Computed values

- 2H-tungsten(IV) selenide, Cl on the Se site, spin magnetic moments of 0 and 1 μB in charge states +1 and 0, respectively: DD-r2SCAN (remark: from an extrapolated curve; such barriers missed their lab check, and real ones can be far lower) classical electron-capture energy barrier from the crossing of the configuration-coordinate curves, initial charge +1 0.01 eV
- gas-phase dissociative ionization e⁻ + CuCp(OH) → CuCp + OH⁺ + 2 e⁻: CCSD(T)//ωB97X-D3(BJ) (remark: not checked against measurements) 0 K thermochemical limit for the reaction 15.79 eV
- Si(111)–SiO<sub>2</sub> interface, O atom (bonded to 2 Si at 1.62 to 1.63 Å with an angle of 168°; 2.2 Å from the defect's centre; 3.1 Å into the amorphous SiO2 from the interface) at an O vacancy (charge 0; 1.0 Å into the amorphous SiO2 from the interface) in a stack: HSE06 ΔSCF (remark: atoms' shifts narrowly missed their lab check; one small model of the interface) O 1s CLS vs. the same atom with the defect absent -0.24 eV
- hafnium zirconate (space group Pc), pair made of Si on the Hf site and the O vacancy, polar orthorhombic phase, Hf and Zr in alternate (001) planes, charge -1, spin 1/2, on the O site with 2 Hf and 1 Zr at a mean 2.11 Å, about C1 symmetry, nucleus: O with 1 Hf at 2.02 Å and 2 Zr at 2.03 to 2.10 Å, 3.1 Å from the atom with the most spin: r2SCAN on HSE06 geometries nuclear quadrupole coupling constant of ¹⁷O -0.97 MHz, ∫(ρ↑ − ρ↓) dV over the atom's Voronoi cell 0.022 electrons
- IrCp(CO)2 adsorbed on Ir(100): detailed balance with unit sticking on optB88-vdW//rev-vdW-DF2 (remark: the same calculation in rev-vdW-DF2 missed its lab check on binding energies; an adsorbate's ring lies on the surface, and has nearly left its metal) log₁₀ of the desorption rate coefficient in s⁻¹ at 200 °C -29.1, log₁₀ of the desorption rate coefficient in s⁻¹ at 300 °C -20.7, log₁₀ of the desorption rate coefficient in s⁻¹ at 400 °C -14.8
- [Sc(C<sub>6</sub>H<sub>6</sub>O<sub>7</sub>)(H<sub>2</sub>O)<sub>4</sub>]⁺(aq) = [Sc(C<sub>6</sub>H<sub>5</sub>O<sub>7</sub>)(H<sub>2</sub>O)<sub>4</sub>](aq) + H⁺(aq), ligand, in any protonation state: citrate: r2SCAN-D4/SMD//B3LYP-D4 with no outer waters and a literature proton hydration energy (remark: the same calculation in ωB97M-V/SMD missed its lab check; the method's mean absolute error on like measurements is 4.0 log units) pK_a at 25 °C 0.4
- atomic H adsorbed on Al/Ni-terminated NiAl(110) precovered with 3.0 Me-amd per nm², 1.64 nm² cell, Me-amd: N,N'-dimethylacetamidinate: RPBE//rev-vdW-DF2 (remark: the same calculation in rev-vdW-DF2 missed its lab check on clean surfaces) formation energy E<sub>f</sub> with respect to gaseous H<sub>2</sub> -0.23 eV
- non-crystalline In–Ga–Zn oxide with [In]:[Ga]:[Zn] = 5:1:3, Zn atom (bonded to 4 O; 3.45 Å from the defect) at an O vacancy (charge +2; the missing O was bonded to 2 In and 2 Zn; nearest metals In at 2.1 Å, Zn at 2.2 Å, In at 2.6 Å, Zn at 2.8 Å and In at 3.4 Å): HSE06 on r2SCAN geometries (remark: such values missed their lab check; a learned potential made the glass) ⁶⁷Zn quadrupole coupling C_Q (eQV_zz/h) 31.1 MHz
- the transition state of the gas-phase protolysis VOCl3 + N2H4 → VO(NH2NH)Cl2 + HCl, singlet path: ωB97X-D3(BJ) d(H–Cl) of the forming bond 1.95 Å, Mayer bond order of the forming H-Cl bond 0.27
- amorphous Si<sub>2</sub>N<sub>2</sub>O network, reaction Si-N + CH3OH → Si-OCH3 + H-N of one molecule with one Si-N bond, reacted structure, one 1.75 Å bond chosen as representative, attacked Si (1 O, 3 N), leaving N (3 Si, at 87° and 134° to the bond): r2SCAN+rVV10 (remark: a learned potential made the glass; other bonds change too; the attacked bond doesn't fully break) r(Si_attacked–N_leaving) 1.99 Å, interatomic distance from the attacked Si center to the O of the reacting molecule 1.71 Å, distance between the O of the molecule and the transferred H 2.50 Å, N(leaving)–H(transferred) distance 1.04 Å
- 2H-aluminium nitride, pair made of Ca on the Al site and Ca on the Al site, charge +1, spin 3/2, about C1 symmetry, nucleus: Ca with 5 N at 2.16 to 2.73 Å, part of the defect, 2.28 Å from the atom with the most spin: r2SCAN on HSE06 geometries (remark: the ground state is unsure) C<sub>Q</sub>(⁴³Ca) 3.21 MHz, ∫(ρ↑ − ρ↓) dV over the atom's Voronoi cell 0.062 electrons
- polar Pca2₁ HfO<sub>2</sub> with cation-site fractions of 6.25% Sr and 12.5% Nb, all stresses relaxed to zero, one SQS model Hf<sub>26</sub>Nb<sub>4</sub>Sr<sub>2</sub>O<sub>64</sub>, homogeneous (not domain-wall) switching with polar and spacer layers swapped: r2SCAN+rVV10 (remark: not checked against measurements) barrier height for polarization switching 54.3 meV per formula unit, energy difference between the reversed and initial states at fixed dopant positions 4.9 meV per formula unit, spontaneous polarisation along c, taken as half the switched charge 51.2 μC cm⁻²
- Ge-site-doped SiGe (F-43m) with 7.3×10²⁰ Mg atoms per cm³ (3.12% of that sublattice), ordered-alloy model, periodic arrangement of neutral dopant atoms, cell size and shape as in the undoped r2SCAN bulk: r2SCAN (remark: not checked against measurements) mean lattice strain Δa/a on cell relaxation 0.260 %, relative change in lattice parameter per unit dopant concentration 3.55 Å3, calculated strain-only band gap change ΔE<sub>g</sub> on doping 0.012 eV
- non-crystalline In-Ga oxide of metal composition In:Ga = 1:1, O atom (bonded to 2 In and 1 Ga; 2.39 Å from the defect) at an O vacancy holding one H (charge -1; as H on metal; the missing O was bonded to 3 In and 1 Ga; nearest metals Ga at 1.5 Å, In at 2.4 Å, In at 2.4 Å, In at 2.5 Å and Ga at 3.6 Å): HSE06 on r2SCAN geometries (remark: such values missed their lab check; a learned potential made the glass; it may ionize in a larger cell; metals trap two of the electrons, and in HSE06 such forms are almost never as stable as charge +1) NQCC C_Q for ¹⁷O 5.75 MHz
- Si dangling bond with three N back-bonds plus an added F atom near the interface between Si<sub>3</sub>N<sub>4</sub> and the polar faces of Al<sub>0.25</sub>Ga<sub>0.75</sub>N, 5.1 Å into amorphous Si<sub>3</sub>N<sub>4</sub> from interface 2 (N face, (000-1), of Al<sub>0.25</sub>Ga<sub>0.75</sub>N): HISS (remark: one site in one model; the site was built around H, so may be tight; a lower structure may be missing; not checked against measurements) ΔE<sub>rxn</sub> for passivation at E<sub>F</sub> = (E<sub>C</sub> + E<sub>V</sub>)/2 of Al<sub>0.25</sub>Ga<sub>0.75</sub>N (molecular F<sub>2</sub> reservoir, negative = exothermic) -6.03 eV, passivation ΔE (exothermic negative) for reaction with HF giving off 1/2 H<sub>2</sub>, Fermi level at gap center of Al<sub>0.25</sub>Ga<sub>0.75</sub>N -2.99 eV
- orthorhombic rhodium monosilicide (space group Pnma), vacancy-mediated migration of Pt, replacing silicon, paired with a silicon vacancy, b the shortest and c the longest axis: r2SCAN (remark: this method missed its lab check; an upper bound) extrinsic diffusion activation energy (fixed vacancy concentration) 0.15 eV
- 4H-carborundum, pair made of Al on the Si site and P on the Si site, 4H polytype, charge 0, C1 symmetry, atom: the defect's P, with 4 C as neighbours: r2SCAN single-atom spring constant k<sub>max</sub> along the stiffest direction with all other atoms clamped 33.2 eV/Å², middle eigenvalue of the on-site force-constant matrix with all other atoms held fixed 29.7 eV/Å², minimum principal value of the onsite force-constant tensor Φ<sub>ii</sub> (all other atoms clamped) 29.0 eV/Å²
- bare GaN(10-10), C atom (in CH3; bonded to 3 H, and to Ga of the surface) of reacted SiHMe3 (split into C2H7Si (on N) and CH3 (on Ga)), coverage 1.01 per nm²: r2SCAN+rVV10 (remark: other products may be lower) bonded C–H distance 1.09 Å, length of the C-Ga bond to the substrate 1.97 Å, Δz above the uppermost heavy atom of the adsorbate-free surface 2.0 Å
- non-crystalline In–Ga–Zn oxide with [In]:[Ga]:[Zn] = 1:2:1, O atom (neighbours Ga at 1.82 Å (which has 4 O), Ga at 1.85 Å (4 O), Zn at 1.97 Å (4 O)), sample 5, generated by quenching, no defect introduced, smeared by 1 eV, energy axis anchored to the peak position measured for ZnO: r2SCAN with half a core hole (remark: not checked against measurements; a learned potential made the glass) O K-edge XANES peak height (absolute cross section, peak 1 of 4) 1.10 Mb, O K-edge absorption cross section at the 2nd of 4 peaks 1.14 Mb, O K-edge NEXAFS cross section at the 3rd of 4 maxima 0.89 Mb, cross section at the 4th of 4 maxima in the O K-edge XANES 0.56 Mb
- the aqueous cleavage of the Ge-Si bond of Ge(OH)2-Si on an edge of a ten-atom cage cut from silicon and capped with H, as on a (100) face, with Si elsewhere (a cluster model of SiGe) by F⁻, 3 further explicit waters, etchant at 1 mol/L, associative path: r2SCAN-D4/SMD//B3LYP-D4 (remark: this method missed its lab check; the change with temperature is unreliable; ωB97M-V's barriers for Ge and SiGe are far above those from measured etch rates) decadic logarithm of the Eyring–Polanyi rate per bond in s⁻¹ at 80 °C with etchant at 1 mol dm⁻³ -3.3
- unpassivated GaSb(110) surface, etch step *SbH + HF(g) → F (on 1 Ga) + *SbH-H (HF splitting its H-F bond; once the site has reacted with 1 HF), 1.58 nm² surface cell: RPBE//r2SCAN+rVV10 (remark: not checked against measurements) activation energy from the adsorbed state 0.84 eV, E<sub>TS</sub> (relative to separated reactants) 0.58 eV, reverse barrier 0.40 eV
- non-crystalline Ga-Zn oxide of metal composition Ga:Zn = 1:5, O atom (bonded to 1 Ga and 2 Zn; 2.88 Å from the defect) at an O vacancy holding two H (charge +2; as one H on metal and a hydroxyl; the missing O was bonded to 1 Ga and 3 Zn; nearest metals Ga at 1.7 Å, Zn at 2.1 Å, Zn at 2.1 Å, Zn at 2.3 Å and Zn at 3.4 Å): HSE06 on r2SCAN geometries (remark: such values missed their lab check; a learned potential made the glass) NQCC C_Q for ¹⁷O 3.89 MHz
- cubic elemental tantalum (space group Im-3m), Rh hopping between interstitial positions: optB86b-vdW on r2SCAN geometries (remark: not checked against measurements) solution energy at the highest saddle point, relative to bulk Rh 3.03 eV
- tetragonal (P42/nmc) ZrO2 with Pr on 12.5% of the cation sites and compensating vacancies on 3.12% of the O sites, stress-free, one quasi-random Zr28Pr4O62 cell: LDA (remark: not checked against measurements) shortest pseudocubic lattice parameter 5.096 Å, middle pseudocubic lattice parameter 5.100 Å, largest of the three pseudocubic cell lengths 5.122 Å